Calculated properties

| Compound | Case | Theory | C-F distance at the transition state (a bond that the reaction forms) [Å] | C-H distance at the transition state (a bond that the reaction forms) [Å] | F-H distance at the transition state (a bond that the reaction breaks) [Å] | C-C distance at the transition state (a bond that the reaction breaks) [Å] | Lower bound on the transition state's imaginary frequency [cm-1] |
|---|---|---|---|---|---|---|---|
| diamond(100)(2×1) with a single F on every dimer atom | etch step (*C)2(*CF)CF + HF(g) → (*C)2CF2 + *CHF (HF breaking the C-C dimer bond), computational cell spanning 1.01 nm² in the surface plane | r2SCAN+rVV10 | 1.92 | 1.15 | 1.52 | 2.35 | 355 |